{"compound": "SiO2(101) (α-cristobalite, single SiOH: 4.9 nm⁻²)", "system": "surface O atom (bonded to H and Si, and to Hf of the adsorbate; level with the adsorbate-free surface's top heavy atom) beside the adsorbed product of the step Hf-O-H* + Sn(NMe2)4 → Hf-O-Sn(NMe2)3* + HNMe2 (earlier: HfCl4 binds at O-H and loses Cl as HCl, then H2O replaces the grafted group's Cl with OH, releasing HCl (three times)), adsorbed at a surface density of 0.61 × 10¹⁴ per cm²", "method": "PBEsol ΔSCF on r²SCAN+rVV10 geometries", "remark": "its lab check passed, but had no case like this; the product may have lower forms", "O 1s XPS peak position on a binding-energy scale zeroed at the adsorbate-free surface's vacuum level and calibrated with one measured line [eV]": 539.32, "O 1s chemical shift referenced to the substrate's own O 1s line [eV]": 1.37}